Simulation summary

Ba1 Ga2 Mg1 Zn2 (space group #164) by r²SCAN -> mean density of states in a window of roughly ±0.4 eV centred on E$_F$ 0.410 states/eV per atom